Computed values

Q: What does r2SCAN+rVV10//rev-vdW-DF2 give for the reaction SiF* → F* + Si* on Si-terminated tetragonal WSi2(112) precovered with 12.1 O per nm² (simulation cell of 1.24 nm² in the surface plane) (remark: not checked against measurements; the surface itself rearranges; the layer rearranges into a higher form than its reference, and a lower one may exist; an adsorbed state may be short-lived; may include a further rebuilding of the surface)?
A: The reaction energy (each species adsorbed separately) is -0.77 eV.

Task: estimate the harmonic transition-state theory on RPBE//rev-vdW-DF2 result for the decomposition of *RhCl(PF₃)₂ to *RhCl(PF₃) and *PF₃ on NH-modified Rh(211) (NH coverage 7.9 nm⁻²) (simulation cell of 1.78 nm² in the surface plane) (remark: the saddle has no imaginary mode on a rigid slab; may be too fast, as any rise to the separated fragments isn't counted).
Answer: log10 of the reaction probability per collision from the gas (300 °C, if the layer doesn't block it) -5.9

Q: What does RPBE give for C diffusion along the coincidence interface of Ir(111) with N-terminated WC-type TaN(0001) (16:13 surface unit cells, twist angle 13.9°, in-plane strain in TaN of 2.7% and 2.7%) (remark: the same calculation in r2SCAN missed its lab check; an idealized interface)?
A: The segregation energy from its most stable site in bulk Ir (negative if bound) is -1.77 eV.

Q: What does rev-vdW-DF2 give for the band of the O-H stretch of OH bonded to two Hf (one mode per cell) at the reacting site before the step O-H* + SiMe3(NMe2) → O-SiMe3* + HNMe2 on amorphous HfO₂ surface with 6.7 OH groups per nm² (lateral cell size 1.2 nm²) (remark: such values missed their lab check in r2SCAN+rVV10; one small patch, and a learned potential made the glass)?
A: The harmonic wavenumber is 3724 cm-1.

Task: estimate the rev-vdW-DF2 result for atomic I adsorbed on Ru/Si-terminated CsCl-type RuSi(110) precovered with 2.1 tmm per nm² (0.97 nm² cell, tmm: trimethylenemethane).
Answer: net Bader charge on the adsorbate -0.30 e, work function change on adsorption 0.17 eV and highest harmonic wavenumber of the adsorbate 108 cm-1

Task: estimate the B3LYP-D4/C-PCM result for the third intermediate in the aqueous cleavage of the Si-N bond of Si(NH2)2(OH)-NH2 (a cluster model of silicon nitride) by HF with H3PO4 (3 further explicit waters, etchant at 1 mol/L, its parts already together, associative path; at this point: adduct).
Answer: Si-N distance (bond to the leaving group) 1.933 Å, Si-F distance (new bond) 1.640 Å and angle between the new bond and the bond to the leaving group 89 degrees

Task: estimate the r2SCAN meta-GGA result for W diffusion along the Σ11 (332)[1-10] symmetric tilt grain boundary in bcc Mo (remark: this method missed its lab check).
Answer: migration barrier of the pair of substitutional W and a vacancy on Mo sites (along [1-10]) 1.63 eV, migration barrier of the pair of substitutional W and a vacancy on Mo sites (along [11-3]) 1.27 eV, migration barrier of the W interstitial or interstitialcy (along [1-10]) 1.11 eV and migration barrier of the W interstitial or interstitialcy (along [11-3]) 0.85 eV

Task: estimate the r2SCAN meta-GGA result for vacancy-compensated Sc-doped HfO₂ (monoclinic, P21/c) with 12.5% Sc on cation sites and 3.12% vacancies on O sites (polar-phase (001) in-plane lattice, ε_∥ = 0%, this phase in its lowest-energy epitaxial orientation, single quasirandom Hf₂₈Sc₄O₆₂ supercell) (remark: not checked against measurements).
Answer: mean static permittivity (at fixed strain) 17.1, static permittivity normal to the film (at fixed strain, with its long axis along the film's normal and its twofold axis in the film's plane) 15.2, mean optical permittivity 4.49, lowest principal static permittivity (at fixed strain) 14.7, middle principal static permittivity (at fixed strain) 18.2 and highest principal static permittivity (at fixed strain) 18.5

Q: What does HISS give for an O vacancy with one H inside, in amorphous InSnO (cation ratio In:Sn = 1:1) (averaged over sites) (remark: a learned potential made the glass; not checked against measurements; some of its traps are shallow in r2SCAN, and may ionise in a larger cell; leaves out sites that trap nothing; at some sites another trap is over 1 eV lower)?
A: The transition level below conduction band (+1/-1) is -0.57 eV and the transition level below conduction band (+1/-1, after any downhill hop at each charge) is -0.88 eV.

Q: What does optB88-vdW//rev-vdW-DF2 give for H adsorbed at the Si termination of MnP-type RhSi(011) (b < a < c axis convention) in the presence of 6.3 pre-adsorbed Cl per nm² (simulation cell of 1.58 nm² in the surface plane) (remark: the same calculation in rev-vdW-DF2 missed its lab check on clean surfaces)?
A: The formation energy (against H2(g)) is -0.31 eV and the change in adsorption energy from the clean surface (positive if weaker) is 0.00 eV.

Q: What does rev-vdW-DF2//r2SCAN+rVV10 give for the reaction Ga(CF3COO)2* + F* + CF3COOH(g) → Ga(CF3COO)3* + HF(g) at a top Ga atom (originally bonded to 3 F and 2 O) on fluorinated β-Ga₂O₃(010), θ(F) = 11.6 nm⁻² (lateral cell area of 1.37 nm²) (remark: not checked against measurements; a state may be metastable; the surface is metastable, as it has a lower form)?
A: The reaction energy of the ligand's uptake is 0.40 eV.

Task: estimate the r2SCAN meta-GGA result for an O atom (bonded to 2 Ga and 1 Zn; 3.02 Å from the defect) at interstitial H (charge +1; as a hydroxyl; nearest metals Ga at 2.3 Å, Ga at 2.4 Å, Ga at 2.6 Å, Zn at 2.6 Å and Ga at 3.1 Å) in amorphous Ga-Zn oxide (Ga:Zn = 5:1) (remark: not checked against measurements; a learned potential made the glass; without the cell's charged background, about 0.2 eV higher per unit of positive charge; with the core hole its sign may differ).
Answer: initial-state O 1s binding-energy shift (relative to its element's mean in the defect-free film) -0.14 eV and initial-state O 1s binding-energy shift (relative to the same atom without the defect) 0.12 eV

Q: What does HSE06 on r2SCAN geometries give for the recoil ejection of Cl from the surface of siloxane-reconstructed bare α-quartz SiO₂(0001) after addition of HCl at 0.7 nm⁻² (Cl knocked outward at 0° to the surface normal, no atom higher, 1 Cl-Si bond to the substrate, 1.44 nm² supercell at 0 K) (remark: not checked against measurements)?
A: The frozen-atom removal energy (to take neutral Cl far away with every atom frozen) is 5.01 eV.

Q: What does r2SCAN+rVV10 give for bare Ru(0001) following iodine adsorption, 1.3 × 10¹⁴ cm⁻² I added (lateral cell area of 0.76 nm²)?
A: The mean Bader charge before the modification (surface Ru bonded to 1 I of the added atoms) is -0.06 e, the mean Bader charge after the modification (surface Ru bonded to 1 I of the added atoms) is -0.01 e, the mean length of the intact back bonds to Ru before the modification (surface Ru bonded to 1 I of the added atoms) is 2.656 Å and the mean length of the intact back bonds to Ru after the modification (surface Ru bonded to 1 I of the added atoms) is 2.676 Å.

Task: estimate the DFT (PBEsol) result for diffusion of the Ti self-interstitial along the (011) twin boundary in C54 TiSi2 (axes ordered a < b < c) (remark: not checked against measurements).
Answer: segregation energy from the same defect in bulk TiSi2 (negative if bound) -1.64 eV

Task: estimate the r2SCAN meta-GGA result for Cd on Zr's site in monoclinic ZrO2 (space group P21/c) (net spin 1 μB at charge -1 and 0 μB at charge -2) (remark: one charge is never the lowest (negative U); the host also self-traps holes; such energies were too low in their lab check).
Answer: vertical photoionization energy (hole release from charge -1) 1.37 eV